Simulation summary

HSE06-D3(BJ)//r2SCAN+rVV10 run on amorphous SiO₂ with an areal fluorine density of 4.1 atoms/nm², etch step (*O)3SiF + CF4(g) → (*O)2SiF2 + *OCF3 (CF4 breaking the Si-O back bond), at the Si that starts bonded to F at 1.56, O at 1.61, O at 1.62 and O at 1.64 Å, whose 1.64 Å bond breaks, 1.45 nm² cell (remark: not checked against measurements; one patch of a glass that a learned potential made; one site of one small amorphous model; the surface is metastable, as it has a lower form) finished: adsorption energy before reaction (negative if bound) = -0.23 eV, reaction energy (from the separated reactants to the product) = -1.28 eV